Computed values

SiH3CH3(ads) on the mixed Ni–Si termination of NiSi(010) (unit cell edges b < a < c) | rev-vdW-DF2 | shortest bond from adsorbate Si to surface Ni: 2.32 Å | shortest bond from adsorbate H to surface Ni: 1.60 Å | C-H bond length within the adsorbate: 1.10 Å | C-Si bond length within the adsorbate: 1.88 Å | longest Si-H bond length within the adsorbate: 1.71 Å
H3SiNMe2 adsorbed on the clean Ni(111) surface, coverage 1.20 per nm², reacted: split into SiC2H8N (on Ni) and H (on Ni), 1 Si-H bond opened | rev-vdW-DF2 | shortest bond from adsorbate Si to surface Ni: 2.20 Å